Simulation summary

3R-molybdenum ditelluride
functional: GW (G0W0 from PBE)
calculated band gap Eg: 1.0 eV
lab value: MoTe2 (phase not stated): band gap = 1.0 eV (approximate)